First-principles data

formula; symmetry; theory; remark; ΔEf [eV atom⁻¹]
SrRuIrAs2; I-4m2; LDA; -; -0.63
YSc2In3S6; C2/m; HSE06; -; -1.50
B7N4P3; I-4m2; PET-OMat-S (machine-learned potential); -; -0.48
YScAlN3; P3m1; PBEsol; -; -1.63
TaAsO5; P4/nmm; WC; doubtful: it includes the strain energy of another functional's geometry; -1.99
BaPdAlGa; R3m; HSE06; doubtful: it includes the strain energy of another functional's geometry; -0.63
Cs5CuO2Te; P4/mmm; MACE-MPA-0 (machine-learned potential); -; -1.10
ScPt6Al; P4/mmm; WC; doubtful: it includes the strain energy of another functional's geometry; -0.92